Calculated properties

Within PBEsol, a neutral Nb vacancy (site 3 of 6) in Nb14WPt (Cmmm) (32-atom cell, from the pure elements) is found to have a formation energy of 3.43 eV.
CaPtAuAl2 (#42) was studied in LDA+SOC, where its density of states within about 0.4 eV of the Fermi level equals 0.468 states/eV per atom.
Substitutional niobium on the sulfur site (Nb_S) in BaMgS2O8 (#148) (1/8 substitution) was studied in r2SCAN, where its lattice constant a equals 4.947 Å, its lattice constant c equals 22.10 Å, its mean distance from the doped site to its 4 nearest neighbours equals 1.843 Å and its change in volume per atom equals 2.421 %.
Within HISS, ZnRhF6 (#148) (remark: doubtful) is found to have a calculated widest gap near the Fermi level of 3.437 eV.